[LAK on r2SCAN geometries] amorphous-phase InGaZnO4, In atom (bonded to 5 O; 3.27 Å from the defect) at interstitial H (charge -1; as a hydroxyl; nearest metals Ga at 2.3 Å, In at 2.8 Å, In at 2.9 Å, In at 3.2 Å and In at 3.3 Å) (remark: such values missed their lab check, which had only other elements; a learned potential made the glass; it may ionize in a larger cell; metals trap two of the electrons, and in HSE06 such forms are almost never as stable as charge +1): ¹¹⁵In C_Q = 191 MHz